DFT results

transition-state theory on optB88-vdW//r²SCAN+rVV10 (no better than guessing on published processes) predicts that the initial uptake of (cyclopentadienyl)tris(dimethylamido)hafnium with no inhibitor on bare cubic TaN(100), distorted versus amorphous SiO2 with 4.1 OH per nm² (precursor at 10 Pa) (remark: r2SCAN+rVV10 missed its lab check on sticking probabilities; first steps on ideal surfaces, not a film's selectivity; one patch of a glass that a learned potential made; the slab has a lower form; this approach missed its lab check on selectivity; uptake on TaN(100) may be too high) has a base-10 logarithm of the TaN(100)-to-SiO2 uptake rate ratio at 150 °C of 0.0, a base-10 logarithm of the TaN(100)-to-SiO2 uptake rate ratio at 250 °C of 0.0 and a base-10 logarithm of the TaN(100)-to-SiO2 uptake rate ratio at 350 °C of 0.0.